| Crystal | Symmetry | Theory | Result |
|---|---|---|---|
| Ge₂BiSbSe₅ | R3m, #160 | rVV10 | ΔEf -0.3 eV per atom |
| Mg₄Bi₂O | I4/mmm, #139 | r2SCANh | theoretical smallest direct gap 1.425 eV |